Calculated properties

HISS run on interstitial H near the interface of GeO2 on Ge(111), 2.2 Å into the amorphous GeO2 from interface 1, bonded to 1 O at charge +1, bonded to 1 O at charge -1 (remark: one site in one model; a metastable level in HSE06; includes a wider rearrangement of the stack; the H stays a proton, with its electrons on the stack's own atoms; the same calculation in HSE06 missed its lab check) finished: transition level above valence band of Ge (0/-1) = 0.83 eV
r2SCAN + Landauer transport run on cobalt at the symmetric [1-10] tilt boundary Σ3 (112) of fcc copper, substituting for Cu, 6.39 solute atoms per nm² (remark: this method missed its lab check on pure metals' clean boundaries; the solute hardly binds there; the solute's site lies off the boundary plane; the functionals differ widely on the added resistance; what a magnetic solute adds depends strongly on the functional; may not be converged) finished: specific resistance of one spin channel alone (spin up) = 0.227 fΩ m², specific resistance of one spin channel alone (spin down) = 0.720 fΩ m²
r2SCAN + T-matrix and Boltzmann transport run on 4H-SiC (space group P63mc), interstitial Co, 4H polytype, charge +1, 2 unpaired electrons, no free-carrier scattering, 1e20 defects/cm³ (remark: this method missed its lab check on dopants that give free carriers; the defect's scattering is probably a little low; leaves out scattering by the defect's spin or reorientation) finished: lattice thermal conductivity at 300 K (perpendicular to c) = 202 W/(m K), lattice thermal conductivity at 300 K (along c) = 175 W/(m K)
r2SCAN+rVV10 run on bare IrO2(110), etch step *OH + *OH → *O + H2O(g) (H2O forming from OH and a neighbouring OH; once the site has reacted with 2 HCl), 1.20 nm² cell (remark: not checked against measurements; a better way to the gas may need less; a structure isn't fully relaxed; its electronic state is in doubt) finished: desorption energy of the gaseous product = 2.37 eV
r2SCAN-D4//rev-vdW-DF2 run on solid Mg(C6H8B)2 (C6H8B has SMILES CB1C=C[CH-]C=C1), molecular crystal, space group P21/c, 2 formula units per primitive cell (remark: the same calculation in rev-vdW-DF2 missed its lab check on differences between like compounds; melting and decomposition are ignored; this method overstates metal-organics' vapor pressures, on average over tenfold; a very soft mode may overstate the entropy and pressure) finished: log10 of the vapor pressure in Pa (25 °C) = 2.2, log10 of the vapor pressure in Pa (75 °C) = 4.2, log10 of the vapor pressure in Pa (125 °C) = 5.7, sublimation temperature at a vapor pressure of 1 Torr = 296 K
r2SCAN on r2SCAN+rVV10 geometries run on bare C54-TiSi2(001), surface Ti atom (bonded to H and 8 Si, and to C and Si of the adsorbate; level with the adsorbate-free surface's top heavy atom) beside reacted SiMe3(OMe) (split into C3H9Si (on Si and Ti) and CH3O (on Ti)), coverage 0.64 per nm² (remark: the thin slab distorts; the surface is metastable, as it has a lower form; other products may be lower) finished: Bader charge of Ti (ground state) = 1.27 e, Bader charge of Ti (with the core hole, counting its charge) = 0.86 e
r2SCAN+rVV10 run on initially unpassivated ruthenium (10-10) surface with hydrogen adsorbed to an areal density of 8.7 atoms/nm², 0.92 nm² cell (remark: from a provisional projection; its electronic state is in doubt; r2SCAN+rVV10's magnetism here may be an artefact) finished: mean ICOHP of the intact back bonds to Ru before the modification (surface Ru bonded to 2 H of the added atoms) = -1.64 eV, mean ICOHP of the intact back bonds to Ru after the modification (surface Ru bonded to 2 H of the added atoms) = -1.48 eV
HSE run on h-BN (space group P63/mmc), H_i-Mg_B, at the measured lattice, charge +1, spin 1/2, about C1 symmetry, nucleus: N with 3 B at 1.44 to 1.46 Å, 2.42 Å from the atom with the most spin finished: principal ¹⁴N hyperfine value (smallest in size) = 4.38 MHz, principal ¹⁴N hyperfine value (middle in size) = 4.63 MHz, principal ¹⁴N hyperfine value (largest in size) = 12.8 MHz, core-polarization part of the isotropic ¹⁴N hyperfine coupling = -2.58 MHz
HSE06 on r2SCAN geometries run on interstitial Mn in organosilicate glass (SiCOH) with a methyl-to-Si ratio of 1, charge +2, Fermi level at mid-gap, mean over cells' lowest sites (remark: not checked against measurements; the glass is a bond-switching model) finished: solution energy (against a free Mn atom) = -0.29 eV
r2SCAN on HSE06 geometries run on β-Si3N4 (space group P63/m), B on Si's site next to Mg on Si's site, charge 0, spin 1/2, about C1 symmetry, nucleus: N with 1 N at 1.44 Å, 1 Si at 1.85 Å and 1 Mg at 2.06 Å, with the most spin finished: quadrupole coupling eQVzz/h of ¹⁴N = -6.05 MHz, net spin on the atom (in its Voronoi cell) = 0.707 electrons
PBEsol on r2SCAN geometries run on MoP (space group P-6m2), Be_Mo (remark: not checked against measurements) finished: solution energy (against bulk Be and bulk Mo) = 2.78 eV
LAK on r2SCAN geometries run on a-InGaZnO (In:Ga:Zn = 3:2:1), Ga atom (bonded to 4 O; 3.80 Å from the defect) at an O vacancy (charge 0; the missing O was bonded to 1 In, 1 Ga and 1 Zn; nearest metals Zn at 1.6 Å, Ga at 1.6 Å, In at 2.2 Å, Ga at 3.2 Å and Ga at 3.7 Å) (remark: such values missed their lab check; a learned potential made the glass) finished: quadrupole coupling C_Q of ⁷¹Ga = -17.4 MHz
PBEsol on r2SCAN geometries run on TaN (space group P-6m2), Y_Ta, rich limits set by the pure elements or spontaneous vacancies, ignoring other compounds (remark: not checked against measurements) finished: solution energy (Ta-rich, Y from bulk Y) = 1.55 eV, solution energy (N-rich, Y from bulk Y) = -1.11 eV
r2SCAN on HSE06 geometries run on hexagonal GaN, In_Ga-Fe_Ga, charge 0, spin 5/2, about Cs symmetry, nucleus: Fe with 4 N at 1.95 to 1.98 Å, part of the defect and with the most spin finished: net spin on the atom (in its Voronoi cell) = 3.986 electrons
HSE06 on r2SCAN geometries run on InP (space group F-43m), Ge_In at the In core of the 30° Shockley partial dislocation, Burgers vector 1/6⟨112⟩, line along ⟨110⟩, glide plane (111), core structure: glide set, with its core atoms paired along the line, one defect per 16.7 Å of line (remark: not checked against measurements) finished: most stable charge state (at the core, Fermi level 65% of the way up the gap) = 1 e, most stable charge state (in the bulk, Fermi level 65% of the way up the gap) = 1 e
r2SCAN+rVV10 run on SiO2(101) (α-cristobalite, 4.9 single silanols/nm²), band of the O-H stretch of hydrogen-bonded OH bonded to Si (the lower in wavenumber of 2 such; one mode per cell) at the reacting site after the step O-H* + RuCpEt(CO)2 → O-Ru(C5H5)(CO)2* + C2H6, 1.6 nm² cell (remark: such values missed their lab check in r2SCAN+rVV10; the product may have lower forms) finished: harmonic wavenumber = 3471 cm-1, harmonic wavenumber with D in place of H = 2531 cm-1
PBEsol on HSE06 geometries run on monoclinic HfO2 (space group P21/c), Vac_O-W_Hf, charge -2, spin 1, on the O site with 3 Hf at a mean 2.08 Å, about C1 symmetry, nucleus: O with 3 Hf at 2.05 to 2.12 Å, 3.31 Å from the atom with the most spin (remark: the ground state is unsure) finished: isotropic ¹⁷O hyperfine coupling a = -3.31 MHz, axial ¹⁷O hyperfine coupling b (A∥ = a + 2b) = -1.62 MHz, quadrupole coupling eQVzz/h of ¹⁷O = -0.41 MHz, net spin on the atom (in its Voronoi cell) = 0.034 electrons
harmonic transition-state theory on optB88-vdW//rev-vdW-DF2 run on the reaction Pt(CH3)(CO)2* → Pt(CH3)(CO)* + CO* on Pt(111) (remark: the same calculation in rev-vdW-DF2 missed its lab check on barriers; a ligand is bound by another atom than usual) finished: log10 of the forward rate constant in s⁻¹ (200 °C) = 12.3, log10 of the forward rate constant in s⁻¹ (300 °C) = 12.5, log10 of the forward rate constant in s⁻¹ (400 °C) = 12.6
optB88-vdW//rev-vdW-DF2 run on Ti(CH3)Cl3* on Al-terminated Al3Ti(110) precovered by C2H5* at 5.7 nm⁻², 1.4 nm² cell (remark: the same calculation in rev-vdW-DF2 missed its lab check on clean surfaces; an adsorbed state may be short-lived) finished: adsorption energy (negative if bound) = -0.52 eV
r²SCAN run on Cu2O (space group Pn-3m), Mg on Cu's site next to a vacancy of Cu, charge 0 (remark: such values missed their lab check, which had only other elements) finished: initial-state Cu 2p binding-energy shift from the perfect crystal (mean over 4 atoms 2.8 Å from the defect's centre) = 0.10 eV, initial-state Cu 2p binding-energy shift from the perfect crystal (mean over 3 atoms 3.2 Å from the defect's centre) = -0.05 eV, initial-state Cu 2p binding-energy shift from the perfect crystal (mean over 4 atoms 3.7 Å from the defect's centre) = -0.05 eV
r2SCAN+rVV10 run on H-covered Si(001)-2×1, reaction GeH3(g) + H* → GeH4(g) (abstraction by a radical) at a surface Ge atom next to Si, 2.36 nm² cell (remark: its k-points omit Γ, so the gap may be too wide) finished: highest occupied level of the slab (before the step, relative to vacuum) = -5.38 eV, lowest unoccupied level of the slab (before the step, relative to vacuum) = -3.39 eV, highest occupied level of the slab (after the step, with any gaseous product gone, relative to vacuum) = -5.10 eV
LAK on r2SCAN geometries run on amorphous InGaZnO4 (cooled at 270 K/ps), O atom (bonded to 3 In and 1 Zn; 3.20 Å from the defect) at an O vacancy with one H 3.0 Å away (charge -1; as H on metal; the missing O was bonded to 1 In, 1 Ga and 1 Zn; the metals nearest to the vacant site are Zn at 1.6 Å, In at 2.0 Å, Ga at 2.5 Å, Zn at 3.1 Å and Zn at 3.5 Å) (remark: such values missed their lab check; a learned potential made the glass; it may ionize in a larger cell; metals trap two of the electrons, and in HSE06 such forms are almost never as stable as charge +1; includes a lasting rearrangement of the glass) finished: quadrupole coupling C_Q of ¹⁷O = -1.33 MHz
r2SCAN with HSE06 band edges run on zinc-blende ZnS, Re_Zn, with chemical potentials relative to the elements of 0 eV for Re and 0 eV for Zn (remark: the defect may not keep this charge in a larger cell; an unsure finite-size correction; not checked against measurements) finished: formation energy with Fermi level at valence band top (charge +4) = 2.28 eV
HSE06 on r2SCAN geometries run on a-InGaZnO (In:Ga:Zn = 10:1:1), O atom (bonded to 4 In; 2.99 Å from the defect) at an O vacancy holding one H (charge +1; as H on metal; the missing O was bonded to 4 In; nearest metals In at 2.1 Å, In at 2.1 Å, In at 2.5 Å, In at 2.9 Å and Zn at 3.7 Å) (remark: such values missed their lab check; a learned potential made the glass) finished: quadrupole coupling C_Q of ¹⁷O = -2.17 MHz
HSE06-D3(BJ)//r2SCAN+rVV10 run on α-Al2O3(0001) after chlorination, with 5.1 terminal Cl/nm² and 5.1 bridging OH/nm², reaction O-H* + InMe3 → O-InMe2* + CH4 (first ligand exchange), 1.37 nm² cell (remark: not checked against measurements) finished: reaction energy (from the separated reactants to the separated products) = -1.35 eV
HSE06 on r2SCAN geometries run on a-InGaZnO (In:Ga:Zn = 4:1:1), O vacancy (charge +1) (remark: not checked against measurements; a learned potential made the glass; such forms are almost never the stable ones; most sites may ionize in a larger cell; some sites aren't minima in HSE06) finished: standard deviation of the whole ESR pattern from In, Ga and H hyperfine splittings (mean over 12 sites) = 250.2 mT, standard deviation of the whole ESR pattern from In, Ga and H hyperfine splittings (lowest of 12 sites) = 48.9 mT, standard deviation of the whole ESR pattern from In, Ga and H hyperfine splittings (highest of 12 sites) = 662.0 mT, scatter (1σ) of the standard deviation of the whole ESR pattern from In, Ga and H hyperfine splittings (over 12 sites) = 168.1 mT
PBEsol with a finer k-mesh on r2SCAN+rVV10 geometries run on a shorted capacitor of wurtzite Al0.67Sc0.33N (0001) between Mo(110) electrodes, 8 cation planes thick, ordered alloy with zigzag chains of the rarer cation, bcc Mo strained to fit the film, single domain, with Ti in place of the metal of the electrode's first plane at its top interface (remark: not checked against measurements; an interface reacted; an energy is sensitive to the k-mesh) finished: energy difference between the polarities (polarized up minus down) = 0.88 J/m²
ωB97M-V/C-PCM//B3LYP-D4 run on aqueous-phase oxidation of the silicon–germanium bond in SiH(OH)2-GeH3 (a model cluster for SiGe) using H2O2 as the oxidant along with HF, 3 further explicit waters, etchant at 1 mol/L, its parts already together, multistep oxidation (remark: this method missed its lab check; ωB97M-V's barriers for Ge and SiGe are far above those from measured etch rates) finished: Gibbs energy barrier at 25 °C (largest rise from the reactants or any minimum reached first) = 80.3 kJ/mol, log10 of the Eyring rate per bond in s⁻¹ (25 °C, 1 mol/L of preassociated etchant) = -1.3
r²SCAN run on a-InGaZnO (In:Ga:Zn = 2:1:3), Ga atom (bonded to 4 O; 2.72 Å from the defect) at interstitial H (charge -1; as a hydroxyl; nearest metals Zn at 2.5 Å, Zn at 2.6 Å, Zn at 2.6 Å, Ga at 2.7 Å and In at 2.7 Å) (remark: such values missed their lab check; a learned potential made the glass; it may ionize in a larger cell; metals trap two of the electrons, and in HSE06 such forms are almost never as stable as charge +1) finished: quadrupole coupling C_Q of ⁷¹Ga = 15.3 MHz, field-gradient asymmetry η = 0.79
r2SCAN+rVV10 run on cluster of 4 Mn atoms on a MoSe2 monolayer, lowest heaped or upright form finished: shortest Mn-Mn distance within the cluster = 2.65 Å, shortest distance to a surface Se atom = 2.54 Å, net Bader charge on the cluster = 1.47 e, net Hirshfeld spin moment on the cluster = 8.6 μB, adhesion energy against the free cluster frozen in this shape (positive if bound) = 2.30 eV
RPBE+D4 run on Ti at the coherent interface of Cu(111) with two sheets of h-BN, one solute atom per 0.66 nm², matched at 1:1 surface cells, rotated by 0°, BN strained by 0.7% and 0.7% (remark: the same calculation in r2SCAN missed its lab check; an idealized interface, with no sites tried inside the BN; its dispersion energy is unsure; its electronic state is unsure) finished: Rice-Wang change in the work of separation per solute atom (negative if embrittling) (solute on the Cu fracture surface) = 0.07 eV
transition-state theory on r2SCAN+rVV10 run on LaAlO3 in the amorphous state, one Ne atom, at one cell's bottleneck, in a ring of 2 Al, 2 La and 4 O atoms, centred 1.35 Å from the nearest atom of the undisturbed glass, closest contact Ne to O 2.32 Å (remark: not checked against measurements; a learned potential made the glass; bonds of the glass change; the top is approximate, as no saddle converged; uncertain by an order of magnitude or more; a real film may be far more permeable) finished: log10 of the permeability in mol/(m s Pa) (that cell's, dilute gas, 25 °C) = -47.5, log10 of the permeability in mol/(m s Pa) (that cell's, dilute gas, 200 °C) = -35.2, log10 of the permeability in mol/(m s Pa) (that cell's, dilute gas, 400 °C) = -28.9